Compound; System; Method; Remark; Minimum F–Zr bond length [Å]; max. F-Zr bond distance [Å]
fluorinated monoclinic ZrO2(-111), with 18.0 F per nm²; "surface F atom (bonded to 3 Zr; 1.5 Å below the surface's top heavy atom; one of 3 alike)"; r²SCAN+rVV10; the surface is metastable, as it has a lower form; 2.07; 2.41